Calculated properties

crystal	symmetry	case	functional	energy difference ΔE with respect to the unstrained lattice [meV atom⁻¹]	average in-plane normal stress (+ tensile, − compressive) [GPa]
MnFeCo3Ni3	R-3m	+1.5% biaxial strain in the (0001) plane, other dimensions held	MEAM (force field)	6.792	6.205